crystal & space group & case & theory & remark & result & observed \\
\hline
orthorhombic CN2V2W & Amm2 & - & DFT (r2SCAN) & - & theoretical bandgap energy 0.00 eV & - \\
NiBi2SnO6 & R3 & - & SevenNet-0 (machine-learned potential) & - & single-crystal elastic constant C44 41.04 GPa; VRH Poisson's ratio 0.301; polycrystalline longitudinal elastic wave velocity v$_l$ 4.028 km/s; polycrystalline shear wave velocity 2.147 km/s; Debye temperature derived from elastic moduli 299.0 K & - \\
TaNb$_3$C$_4$ & Pmmm, No. 47 & uniaxial strain ∥ [001]: +1.5% & DFT (PBEsol) & - & V/N 11.1 A^3/atom & - \\
alpha-Ti$_3$AlC$_2$ & - & +1.5% biaxial strain parallel to (0001) & PET-OMat-S (machine-learned potential) & - & E$_{strain}$ 6.386 meV atom⁻¹; mean in-plane stress (negative in compression) 5.218 GPa & - \\
W2NbMoGe2Si6 & Pm & +1% biaxial strain in the (001) plane & DFT (PBEsol) & - & density of electronic states g(E) within roughly 0.4 eV on either side of the Fermi level 0.238 states/eV per atom; E$_{strain}$ 3.862 meV atom⁻¹; mean in-plane stress (negative in compression) 4.421 GPa & - \\
In2GaAlSe6 & P-6m2 & - & DFT (PBE) & - & V/N 25.6 A^3/atom & - \\
Au & Fm$\bar{3}$m, No. 225 & - & r²SCAN+rVV10 & - & single-crystal elastic constant C44 31.39 GPa & C44 = 42 GPa (cubic, single crystal, 296.5 K) \\
CrV3O6 & R3m & on the lattice of TiV3O6 & PBEsol+U & doubtful & density of electronic states g(E) within roughly 0.2 eV on either side of the Fermi level 0.488 states/eV per atom & - \\
Lu4AsPSe3 & P-6m2 & - & PET-MAD-S 1.6 (machine-learned potential) & - & minimum optical phonon frequency ω$_{min}$ at the Γ point (imaginary modes negative) -30.16 cm^-1 & - \\
Li$_3$Al$_2$ & R$\bar{3}$m, No. 166 & +1% biaxial strain parallel to (0001) & DFT (PBEsol) & - & V/N 16.4 A^3/atom & - \\
Au$_2$HgSn & P$\bar{6}$m2, No. 187 & - & DFT (PBE) & - & density of electronic states g(E) within roughly 0.4 eV on either side of the Fermi level 0.352 states/eV per atom & - \\
SnGe & P6$_3$/mmc, No. 194 & - & GFN1-xTB (tight binding) & doubtful: it relaxed to a cell whose proportions differ from the given one's by over 8% & V/N 21.3 A^3/atom & - \\
Ga$_3$Al$_3$P$_5$As & Pmm2, No. 25 & - & LAK & - & conduction-band effective mass 0.36 m_0 & - \\
Y$_2$GaAlN$_4$ & Cm, No. 8 & - & DFT (PBEsol) & - & V/N 14.3 A^3/atom & - \\
Mg$_2$ZnO$_3$ & Pmmm, No. 47 & pressurized to 3 GPa & DFT (PBEsol) & - & V/N 9.3 A^3/atom & - \\
InScN2 & P3m1 & - & revPBE & doubtful & orientationally averaged effective hole mass (harmonic average) 0.547 m_0 & - \\